RPBE run on in-plane migration of the substitutional Co plus Al-site vacancy pair along the Σ3 (111)[1-10] symmetric tilt boundary of RhAl with the CsCl structure (remark: not checked against measurements) finished: defect segregation energy with respect to bulk RhAl (negative = bound) = -0.80 eV